Calculated properties

diamond (carbon), Si_{C}–H_{i} complex, total magnetic moment 1 μB for q = 0 and 0 μB for q = -1, metastable configuration at q = -1 by hybrid DFT (HSE06) (remark: the pair isn't bound at some charges; such values missed their lab check) => Franck–Condon energy E_FC in final charge state 0, from the ground-state geometry of initial charge state -1 0.15 eV, S_HR in charge state 0, from the geometry of charge state -1 1.5, effective phonon frequency ħΩ for charge state 0 in the 0/-1 configuration coordinate diagram 101 meV, Franck–Condon energy E_FC in final charge state -1, from the ground-state geometry of initial charge state 0 0.16 eV, S_HR in charge state -1, from the geometry of charge state 0 1.6, effective phonon frequency ħΩ for charge state -1 in the 0/-1 configuration coordinate diagram 101 meV
aqueous conversion of [WO2(C6H5O)(OH)2]⁻ (trigonal bipyramidal, singlet, ligand bound by 1 phenolic O) to [WO3(C6H5O)]⁻ (tetrahedral, singlet, ligand bound by 1 phenolic O), balanced by liquid water; ligand, in any protonation state: phenolate by PBE0-D3(BJ)/SMD//B3LYP-D4 with no outer waters (remark: not checked against measurements) => ΔG°(25 °C) -8.7 kJ mol⁻¹
HCHO* → HCO* + H* on Rh(111) with 2.5 Me-amd per nm², 1.57 nm² cell, Me-amd: N,N'-dimethylacetamidinate by RPBE//rev-vdW-DF2 (remark: any barrier to entering the layer is left out) => apparent activation energy relative to the gas-phase reactant -0.09 eV
(101) surface of α-cristobalite SiO2 with 4.9 Q³ silanols/nm², band of the rock of CH3 bonded to C (mixed with the rock of CH2 bonded to C and O; the highest in wavenumber of 3 such; 3 modes per cell) at the reacting site after the step O-H* + Hf(OEt)4 → O-Hf(OEt)3* + EtOH, 1.6 nm² per periodic cell by DFT (PBEsol) (remark: such values missed their lab check in r2SCAN+rVV10; the product may have lower forms) => ω_harm (intensity-weighted mean) 1147 cm-1
Cu + SiCl3I product channel of the gas-phase CuI + SiCl3 reaction by ωB97X-D3(BJ) => entropy of activation at 298 K with respect to the free reactants (doublet channel, 1 bar standard state) -158.7 J/(mol K), zero-point energy correction to the activation enthalpy from separated reactants (doublet pathway) 2.1 kJ mol⁻¹
a-InGaZnO (In:Ga:Zn = 1:3:6), O atom (bonded to 1 In, 1 Ga and 2 Zn at 1.90 to 2.28 Å), defect-free quenched configuration #5 by LAK on r2SCAN geometries (remark: such values missed their lab check; a learned potential made the glass) => oxygen-17 quadrupolar coupling C_Q -1.89 MHz
Ga vacancy containing extra H near the interface of amorphous HfO2 on amorphous InGaZnO4, 1.0 Å into the a-InGaZnO4 from interface 1 by DFT (r2SCAN) (remark: one site in one model; includes a wider rearrangement of the stack; an unsure charge correction; its depth differs with its charge; not checked against measurements) => hydrogen binding energy with respect to interstitial H 5.8 Å into amorphous InGaZnO4 (positive = bound), Fermi level in the middle of the amorphous InGaZnO4 band gap 0.25 eV
*CH2C(O)CCHCHC + *O → *CHC(O)CCHCHC + *OH on Pt(111) by harmonic transition-state theory on r2SCAN+rVV10//rev-vdW-DF2 (remark: the same calculation in rev-vdW-DF2 missed its lab check on barriers) => log10 of the forward rate constant in site⁻¹ s⁻¹ at 200 °C and unit coverages -1.9, log10 of the forward rate constant in site⁻¹ s⁻¹ at 300 °C and unit coverages 0.8, log10 of the forward rate constant in site⁻¹ s⁻¹ at 400 °C and unit coverages 2.6, log10 of the reverse rate constant in s⁻¹ at 300 °C, per site at unit coverages 1.3
beta-Si3N4 (P63/m), O on N's site next to a vacancy of N, on the N site with 3 Si neighbours at a mean 1.73 Å and the N site with 3 Si neighbours at a mean 1.74 Å, net spin 1 μB at charge +1 and 0 μB at charge 0 by DFT (r2SCAN) (remark: one charge is never the lowest (negative U); from an extrapolated curve; such barriers missed their lab check, and real ones can be far lower) => classical thermal barrier for hole capture from the 1D configuration-coordinate model, starting charge state 0 0.02 eV
fluorine interstitial (F_i) in a-In-Ga-Zn-O with In:Ga:Zn = 1:1:4, E_F = E_CBM, μ = ½E(F2) by hybrid DFT (HSE06) (remark: a learned potential made the glass; not checked against measurements) => standard deviation of the site-dependent formation energy for the charge state q = -1 0.23 eV
initially clean Mo(110) surface with Br at a coverage of 7.2 × 10¹⁴ cm⁻², recoil ejection of MoBr from the surface, kick along the outward normal to the entire MoBr group with the ligands it shares with neighbours, 10 Mo–Mo, 1 Mo–Br and 2 Br–Mo surface bonds, Mo 2.07 Å beneath the top atom, cell area 0.84 nm², 0 K by DFT (r2SCAN) (remark: this method missed its lab check on differences between elements' cohesive energies) => single-point removal energy of neutral MoBr with no geometry optimization 8.11 eV
interstitial O near the interface of amorphous SiO2 on amorphous InGaZnO4 (model 2), 1.9 Å into the amorphous SiO2 from interface 2, bonded to 1 O at charge +1, bonded to 1 In + 1 Si at charge -2 by hybrid DFT (HSE06) (remark: one site in one model; includes a wider rearrangement of the stack; the defect moves or rebonds away from this site; not converged with the cell's size; this method missed its lab check) => thermodynamic transition level ε(0/-2) relative to the valence band maximum of amorphous InGaZnO4 1.60 eV, CTL (0/-2) depth below the a-InGaZnO4 CBM 1.03 eV, thermodynamic transition level ε(0/-2) relative to the valence band maximum of amorphous SiO2 2.43 eV, CTL (0/-2) depth below the a-SiO2 CBM 5.04 eV
polar orthorhombic Hf0.5Zr0.5O2(111) thin film (space group Pca2_1) with rhodium (111) top and bottom electrodes shorted together, 6 cation planes thick, ordered alloy, fcc Rh strained to fit the film, abrupt single-domain model, polarization counted from cubic fluorite, with 1/2 O removed and 1/2 N added for each outermost cation at its top interface, at the top electrode by PBEsol with a finer k-mesh on r2SCAN+rVV10 geometries (remark: the same calculation in r2SCAN+rVV10 missed its lab check; includes any change in the interface's bonding) => switching-induced shift of the electron injection barrier (P away from minus toward the electrode) 0.12 eV
palladium silicide (Pd2Si) (P-62m), Fe_{Pd}, lowest-energy inequivalent site by optB86b-vdW on r2SCAN geometries (remark: not checked against measurements) => Fe impurity formation energy, referenced to bulk Fe and bulk Pd 1.39 eV
one Re atom on free-standing monolayer 1H-WS2 with two neighbouring empty S columns, at the transition state for passing through by r2SCAN+rVV10 => E_def of the sheet 5.20 eV
interstitial H in amorphous In-W oxide (In:W = 14:1), 156-atom sample no. 3 by hybrid DFT (HSE06) (remark: a learned potential made the glass; the activation energy is too high, to judge by measurements on In-Ga-Zn oxides) => long-range diffusion barrier relative to the most stable site, q = +1 1.35 eV